Simulation summary

At the PBEsol+DMFT level, Cu on the Co site (Cu_Co) in Co1 Ni1 in R-3m, No. 166 (12.5% Cu-doped) shows a largest lasting moment of a d shell in the paramagnet of 1.024 μB and a largest instantaneous moment of a d shell of 1.684 μB.

According to r²SCAN+D3(BJ), a two-dimensional crystal of ordered GaTe0.25S0.75 in Cm, No. 8 (1L nanosheet) (remark: doubtful) has an ionization energy of 5.41 eV.

At the optB86b-vdW level, a (110)-oriented Bi1 Hf1 Zr1 surface in I4mm, No. 107 (13.2 Å thick film) shows a density of states within about 0.2 eV of the Fermi level of 1.111 states/eV per atom.

According to DFT-HSE06, the (10-10) surface of Pb5CdS6 in P-3m1 (7.1 Å film) has an ionization energy of 5.44 eV.